DFT results

Calculations on the point defect Sb_Sn (6-fold site) in Sn3As2Se6 (P-3) (1 of 9 replaced) with MACE-MPA-0 (machine-learned potential) yield a substitution energy of 0.5 eV. Calculations on the point defect Al_Pt (site 1 of 4) in intermetallic RuPt9Pd2 (P4/mmm) (1 of 18 replaced) with PET-MAD-S 1.6 (machine-learned potential) yield a substitution energy of -2.6 eV. Calculations on Sc substituting for Fe in Fe3Ge (Pm-3m) (1 in 24) with SOGGA (remark: doubtful: it includes the strain energy of another functional's geometry) yield a substitution energy of 0.0 eV. Calculations on the point defect N_C in antiperovskite Y3AlC (1 of 8 replaced) with LDA (remark: doubtful: it includes the strain energy of another functional's geometry) yield a substitution energy of -3.6 eV. Calculations on Mn substituting for V in ZnV2O4 (I41/amd) (1 in 8) with vdW-DF2 yield a substitution energy of 1.7 eV. Calculations on the point defect Au_Pd (next to 2 Cr, 8 Pd and 2 Zn) in intermetallic CrPd6Zn (Pmmm) (1 of 24 replaced) with HSE (remark: doubtful) yield a substitution energy of 0.0 eV. Calculations on Mg substituting for Si in Cr3Si (Pm-3n) (1 in 8) with r²SCAN yield a substitution energy of 3.7 eV. Calculations on the point defect W_Sn in 1T-SnSe2 (P-3m1) (1 of 9 replaced) with HSE (remark: doubtful: it includes the strain energy of another functional's geometry) yield a substitution energy of 1.3 eV. Calculations on the point defect Se_As (next to 4 Ga) in Ga4BAs5 (I-4) (1 of 15 replaced) with rSCAN (remark: doubtful: it includes the strain energy of another functional's geometry) yield a substitution energy of 0.8 eV. Calculations on the point defect W_Ti (13-fold site) in intermetallic Ti6FeIn2 (P-62m) (1 of 18 replaced) with LDA (remark: doubtful: it includes the strain energy of another functional's geometry) yield a substitution energy of 1.0 eV. With MACE-MPA-0 (machine-learned potential), we obtain for the point defect Co_Au in A15 Ta3Au (Pm-3n) (1 of 8 replaced) a substitution energy of 0.1 eV. With N12, we obtain for the point defect As_Se (next to 2 Pb and 3 Sn) in PbSnSSe (Cm) (1 of 6 replaced) (remark: doubtful: it includes the strain energy of another functional's geometry) a substitution energy of 1.5 eV.